gaseous La(iPr-fmd)2, name: bis(N,N'-diisopropylformamidinato)lanthanum | G0W0@ωB97X-D3(BJ)//ωB97X-D3(BJ) (remark: not checked against measurements) | binding energy of occupied level 25, counted from the highest, with levels of like energy grouped 24.2 eV | binding energy of occupied level 26, counted from the highest, with levels of like energy grouped 24.6 eV | binding energy of occupied level 27, counted from the highest, with levels of like energy grouped 24.7 eV | binding energy of occupied level 28, counted from the highest, with levels of like energy grouped 25.0 eV | binding energy of occupied level 29, counted from the highest, with levels of like energy grouped 26.8 eV | binding energy of occupied level 30, counted from the highest, with levels of like energy grouped 28.8 eV
gaseous WCl5(NMe3), name: pentachloro(trimethylamine)tungsten | G0W0@ωB97X-D3(BJ)//ωB97X-D3(BJ) (remark: not checked against measurements) | binding energy of occupied level 25, counted from the highest, with levels of like energy grouped 24.6 eV | binding energy of occupied level 26, counted from the highest, with levels of like energy grouped 25.3 eV | binding energy of occupied level 27, counted from the highest, with levels of like energy grouped 29.9 eV
gaseous Ni(acac)2, name: bis(acetylacetonato)nickel | G0W0@ωB97X-D3(BJ)//ωB97X-D3(BJ) (remark: not checked against measurements; a ground state's spin is unsure; spin-contaminated) | binding energy of occupied level 25, counted from the highest, with levels of like energy grouped 16.2 eV | binding energy of occupied level 26, counted from the highest, with levels of like energy grouped 16.3 eV | binding energy of occupied level 27, counted from the highest, with levels of like energy grouped 16.6 eV | binding energy of occupied level 28, counted from the highest, with levels of like energy grouped 17.1 eV | binding energy of occupied level 29, counted from the highest, with levels of like energy grouped 18.3 eV | binding energy of occupied level 30, counted from the highest, with levels of like energy grouped 19.2 eV